1. fluorinated m-HfO2(-111) slab with 18.3 F atoms per nm² of surface, surface Hf atom (bonded to 3 O and 4 F, and to As of the adsorbate; 2.1 Å below the adsorbate-free surface's top heavy atom) beside intact adsorbed AsH3, surface coverage 0.76 nm⁻²: r2SCAN+rVV10 (remark: the surface is metastable, as it has a lower form; a bond of the surface opens) shortest bond length Hf-O 1.96 Å, longest bond length Hf-O 2.27 Å, shortest bond length Hf-F 2.04 Å, longest bond length Hf-F 2.38 Å, bond length Hf-As (to the adsorbate) 3.07 Å